First-principles data

Crystal; Symmetry; System; observed; Theory; Remark; Result
rhombohedral GeBi2Te4; R-3m; freestanding sheet, 2-layer; -; rVV10; -; electron affinity 4.46 eV
cubic tin disulfide (SnS2); Fd-3m; -; SnS2 (P-3m1): bulk modulus = 27.9 GPa; DFT-r2SCAN; -; B0 45 GPa
monoclinic CrFe4(100) surface; C2/m; 17.2-Å-thick slab; -; DFT-PBEsol; -; work function 4.21 eV
WGeSi; I4mm; Sb substituting for Ge, 1 in 9; -; DFT-PBEsol; -; average DOS within approximately ±0.4 eV of the Fermi level 0.208 states/eV per atom
ZrVS4; -; sheet; -; HSEsol; -; net magnetization 0.17 Bohr magnetons per atom
monoclinic ZrWO4; Pc; -; -; SevenNet-0 (machine-learned potential); -; B0 140 GPa
wurtzite aluminum arsenide(10-10) surface; -; 6.9-Å-thick slab; AlAs (zincblende, F-43m): electron affinity = 3.5 eV (298 K); DFT-PBEsol; -; electron affinity 3.91 eV
monoclinic MoReSe4; Cm; -; -; PBE+D3(BJ); -; volume 19.6 Å³ per atom
antiperovskite Sr3PbO; Pm-3m; neutral Pb vacancy, 40-atom cell; -; optB88-vdW; doubtful: a missing or small moment may come from starting with too little spin, or none; "net spin magnetization integrated over the cell 0.000 Bohr magnetons; maximum local spin moment 0.000 Bohr magnetons"
trigonal GePbCSn; P3m1; -; -; DFT-r2SCAN; -; "average DOS within approximately ±0.2 eV of the Fermi level 0.211 states/eV per atom; average electron speed at the Fermi level 3.867 10⁵ m/s"
cubic niobium (Nb); Im-3m; Ti at a substitutional site, sublattice concentration 1/32; -; DFT-PBE; -; average DOS within approximately ±0.4 eV of the Fermi level 1.402 states/eV per atom
cubic ordered Rb4Sn0.5Ge0.5S4; F-43m; -; -; DFT-PBE; doubtful: it includes the strain energy of another functional's geometry; enthalpy of formation -0.93 eV per atom